Simulation summary

formula	symmetry	theory	average nearest-neighbor distance at the 6-coordinate Y site [Å]
beta-Y2Si2O7	C2/m	HSE06	2.269
monoclinic Y6As2P3Te	C2/m, monoclinic	PBEsol	2.868